Compound	Space group	Case	Theory	Calculated band gap [eV]
In6P3AsSb2	P3m1	-1.5% axial strain in the [1-100] direction	r2SCAN+D3(BJ)-ATM+SOC	0.0